Computed values

With MACE-MPA-0 (machine-learned potential), we obtain for hexagonal Y6FeAs2 [P-62m] a bulk modulus of 72 GPa.

With SevenNet-0 (machine-learned potential), we obtain for monoclinic Mg3Y2LuN3O3 [C2/m] (at the lattice parameters of Mg3LuSc2N3O3) a bulk modulus of 219 GPa.

With EAM (force field), we obtain for monoclinic TaW7 [C2/m] a bulk modulus of 293 GPa.

Calculations on monoclinic TlCuSnTe3 [P21/m] with PET-OMAD-S (machine-learned potential) yield a bulk modulus of 31 GPa.